Computed values

Formula	Symmetry	Case	Functional	Remark	Effective mass of electrons [m0]
trigonal ordered Na0.5Li0.5S	P3m1	-	revPBE	-	0.52
Al5InAs3P3	P1	-	GGA-PBEsol	doubtful	0.32
monoclinic ordered W0.5Mo0.5Te2	Cm	sheet, 2-layer stack	GLLB-SC	-	0.46
orthorhombic CdHgZnTe3	Imm2	-	r²SCAN	-	0.06